Computed values

According to PBEsol, AgMn$_2$AsTe$_4$ in I-42m (remark: not the ground state) has a calculated bandgap energy of 0.00 eV.
At the LDA level, a freestanding sheet of HfPtSe$_3$Te in Cm (2 ML) shows a calculated bandgap energy of 0.00 eV.
At the r2SCAN level, a neutral Ge vacancy in Na2MnGeO4 in Pc (32-atom cell) shows a calculated largest E$_g$ near the Fermi energy of 1.103 eV and a calculated E$_{LUMO}$ − E$_{HOMO}$ of 1.103 eV.
As measured, Ag (Fm-3m) has a mean surface energy of 1.14 J/m² (crystal-vapour). According to r2SCAN+D3(BJ), a (11-20)-oriented surface of 4H-Ag in P6$_3$/mmc (5.7 Å thick) has a surface energy γ of 1.46 J/m2.
According to PBEsol, $\mathrm{Ni_{Zn}}$ (14-fold site) in Pd$_4$Zn$_2$GaSn in P4/mmm (1 out of 8) has an electronic density of states near the Fermi level (within about 0.4 eV) of 0.423 states/eV per atom.
According to r2SCAN, a neutral K vacancy in RbKPb2As2 in P3m1 (24-atom cell, from the pure elements) has a formation enthalpy of 2.03 eV.
At the LDA level, Fe in Fm-3m (remark: doubtful) shows an electronic density of states near the Fermi level (within about 0.4 eV) of 1.628 states/eV per atom.
At the MS2 level, Sb$_4$SiSe$_7$S in R3m shows a hole eff. mass (directional harmonic avg.) of 0.551 m_e, a median of the energy distribution of optical transitions of 3.369 eV and an energy of mixing ΔE$_{mix}$ (reference states: Sb$_4$SiSe$_8$ and Sb$_4$SiS$_8$, both in space group F-43m) of -5.636 meV atom⁻¹.